Simulation summary

Formula	Space group	Theory	Remark	Enthalpy of formation [eV atom⁻¹]
InGa3BAs5	R3m	DFT (LDA)	doubtful: it includes the strain energy of another functional's geometry	-0.1